First-principles data

tetragonal CaCr2Al10 (P4/nmm) / r²SCAN / DOS(EF) 0.39 per eV per atom
monoclinic Sc6CP3 (P21/c) / r²SCAN / DOS(EF) 0.63 per eV per atom
orthorhombic BaAg2Ga5 (Immm) / r²SCAN / DOS(EF) 0.34 per eV per atom
orthorhombic Y4PtAu3 (Pmm2) / r²SCAN / DOS(EF) 0.65 per eV per atom
orthorhombic La2Ir5Ga4 (Fmmm) / r²SCAN / DOS(EF) 0.42 per eV per atom
rhombohedral Sc2RuZn3 (R-3m) / r²SCAN / DOS(EF) 0.56 per eV per atom
tetragonal Nb4CrSi3 (I4/mcm) / r²SCAN / DOS(EF) 0.40 per eV per atom
Mg2TcGa3 (R-3m) / r²SCAN / DOS(EF) 0.33 per eV per atom
orthorhombic Sc3RuSi3 (Pnma) / r²SCAN / DOS(EF) 0.44 per eV per atom
tetragonal Pt7CuGe2 (I4/mmm) / r²SCAN / DOS(EF) 0.54 per eV per atom
monoclinic Cu8Al2Ge (C2/m) / r²SCAN / DOS(EF) 0.26 per eV per atom
vanadium dioxide(B) / r2SCAN+U / DOS(EF) 0.25 per eV per atom
hexagonal Nb4GaC2As (P-6m2) / r²SCAN / DOS(EF) 0.33 per eV per atom
hexagonal TmMnGe (P-62m) / r²SCAN / DOS(EF) 0.71 per eV per atom
monoclinic Ba3CaLa2Te6 (C2/m) / r2SCAN+rVV10 / DOS(EF) 0.40 per eV per atom
Sr2NiSb2 (C2/m) / r2SCAN+rVV10 / DOS(EF) 0.49 per eV per atom
tetragonal Zr2IrAl8 (P4/mmm) / r²SCAN / DOS(EF) 0.33 per eV per atom
hexagonal ZrMn3B2 (P6/mmm) / r²SCAN / DOS(EF) 0.42 per eV per atom
orthorhombic TaRuZn (Cmcm) / r²SCAN / DOS(EF) 0.36 per eV per atom
orthorhombic Ba3Pd3Au2 (Cmcm) / r²SCAN / DOS(EF) 0.43 per eV per atom
HfPtIn (P-62c) / r²SCAN / DOS(EF) 0.33 per eV per atom
Zr2FeCo6 (C2/m) / r²SCAN / DOS(EF) 0.80 per eV per atom
Sc5CO5 (C2/m) / r²SCAN / DOS(EF) 0.18 per eV per atom
orthorhombic TaNi2B4 (Immm) / r²SCAN / DOS(EF) 0.38 per eV per atom
orthorhombic V5Mn (Imma) / r²SCAN / DOS(EF) 1.07 per eV per atom
TiCr3Pd12 (P4/mmm) / r²SCAN / DOS(EF) 1.07 per eV per atom
hexagonal ZrPtP (P-6m2) / r²SCAN / DOS(EF) 0.57 per eV per atom
orthorhombic Y2Ru3 (Cmce) / r²SCAN / DOS(EF) 0.59 per eV per atom
hexagonal Sc4AuAlC2 (P-6m2) / r²SCAN / DOS(EF) 0.46 per eV per atom
monoclinic Li4CuPu3Se8 (C2/m) / r²SCAN / DOS(EF) 0.47 per eV per atom
Ba2Pt6SbP (C2/m) / r²SCAN / DOS(EF) 0.37 per eV per atom
rhombohedral PdPt2In4 (R-3m) / r²SCAN / DOS(EF) 0.45 per eV per atom